Simulation summary

Ru$_2$Al$_3$ (I4/mmm), freestanding 0.87 nm thick membrane with (110) surface orientation, made, 4-layer slab by RPBE on rescaled r2SCAN geometries (remark: not checked against measurements) → energy ΔE above the bulk crystalline phase (T = 0 K) 0.368 eV per atom, excess energy per unit nominal surface area at 0 K 1.85 J m⁻²
clean (100) surface of silicon with p(2×2) ordering of buckled dimers, Cl atom (bonded to Si of the surface) of the adsorbed product of the step SiCl3* → SiCl2* + Cl* (earlier: Si2Cl6 dissociates at its bond to SiCl3; SiCl3 = trichlorosilyl), at a coverage of 0.85/nm² by HSE06 ΔSCF on r2SCAN+rVV10 geometries (remark: not checked against measurements; the product may have lower forms) → Cl 2p3/2 binding energy minus that of Cl bonded to Si in gaseous Si$_2$Cl$_6$ -2.54 eV
near-interface Ga dangling bond backed by three N, HfO$_2$ on GaN(0001), 0.7 Å into the GaN from interface 1, the Ga face, (0001), of GaN against HfO2, total charge 0, reaction: Ga• + HF → Ga-F + H by LC-ωPBE + transition-state theory with a kT/h prefactor (remark: one path at one site in one model; the released atom ends up bonded, not free; not checked against measurements) → order of magnitude, log10(k/s⁻¹), of the forward rate with zero-point vibrational energy correction at 125 °C 5.7, order of magnitude, log10(k/s⁻¹), of the forward rate with zero-point vibrational energy correction at 400 °C 8.9
Al(CH$_3$)$_2$ on Al/Ir-terminated IrAl(110) in the presence of preadsorbed CH$_3$ (7.8 × 10¹⁴ cm⁻²), slab cell with a surface area of 1.02 nm² by rev-vdW-DF2 (remark: an adsorbed state may be short-lived) → q$_{Bader}$(ads) 0.69 e, ΔΦ$_{ads}$ -0.07 eV, largest harmonic frequency of the adsorbed species 3029 1/cm
amorphous-phase ZrF$_4$, reaction Zr* + 4 F* + 3 Hhfac(g) → Zr vacancy + ZrF(hfac)3(g) + 3 HF(g) at a top Zr atom (originally bonded to 6 F), 1.39 nm² slab cell by r2SCAN+rVV10 (remark: this method missed its lab check on which materials etch; one site of one small amorphous model) → ΔE$_{overall}$ per atom removed 2.46 eV
α-cristobalite SiO2(101) with 4.9 single silanols per nm², etch step (*O)SiF2(CH3) + HF(g) + NH3(g) → *OH + NH3(g) + SiF3(CH3)(g) (HF breaking the last Si-O back bond, with NH3 as the proton's relay), 1.63 nm² cell by r2SCAN+rVV10 → length of the newly formed O–H bond in the product 0.96 angstrom
F_O defect in a-In-Ga-Zn-O with a cation ratio of In:Ga:Zn = 2:1:1, at the oxygen site whose three bonds to indium measured 2.02, 2.06 and 2.12 Å before defect formation by HSE06 (relaxed in HSE06) (remark: a learned potential made the glass; not checked against measurements; one site in one model) → Fermi level, counted upwards from the conduction band minimum, at which the ion takes two electrons and parts into a neutral O vacancy and a distant ion (charge +1) 0.53 eV
antipolar Pbca Hf$_{0.5}$Zr$_{0.5}$O$_2$ (001) slab in vacuum (6 cation layers), Miller indices for a 10.0 × 5.2 × 5.1 Å cell, alternate Hf and Zr planes, bare, 1 Sr_Hf and 1 V_O per 53 Å² of cell area, dopants placed mid-slab by PBEsol on r2SCAN+rVV10 geometries (remark: not checked against measurements; the doped film is only metastable; includes a rearrangement of a face) → dissolution energy of rocksalt SrO with displaced host cations forming monoclinic HfO$_2$ 0.742 eV per Sr, doping-induced change in vacuum-level offset (absolute value) 0.25 eV